First-principles data

TASK run on H_i near SiO2 on polar-face 4H-SiC (model 3), 1.7 Å into the 4H-SiC from interface 1, the Si face, (0001), of 4H-SiC against SiO2, bonded to 1 C at charge +1, bonded to 3 Si at charge -1 (remark: one site in one model; shallow levels aren't counted) finished: q(EF = E_VBM), 4H-SiC = 1 e, stable charge state at the CBM of 4H-SiC = -1 e
r2SCAN run on interstitial carbon near the 4H-SiC(0001)/Al2O3 interface, 3.6 Å into the 4H-SiC from interface 2, the C face, (000-1), of 4H-SiC against Al2O3, bonded to 1 C + 3 Si at charge +2, bonded to 1 C + 3 Si at charge -2 (remark: one site in one model; shallow levels aren't counted; includes a wider rearrangement of the stack) finished: q(EF = E_VBM), 4H-SiC = 2 e, stable charge state at the CBM of 4H-SiC = -2 e